{"compound": "foordite (Nb2SnO6)", "method": "derived from AMSET without the carriers' screening of phonons (r2SCAN's bands fitted to HSE06's, with spin-orbit coupling), and from the phonons' Boltzmann equation (r2SCAN)", "ZT_max (p-type, T = 900 K, κ_ph scaled from 300 K)": 0.148}